Simulation summary

crystal & system & method & remark & adsorption energy for molecular (undissociated) adsorption, negative if favourable [eV] \\
\hline
bare (0001) face of ruthenium & aniline adsorbed, surface cell area 1.01 nm² & rev-vdW-DF2//r²SCAN+rVV10 & this method missed its lab check on desorption & -3.03 \\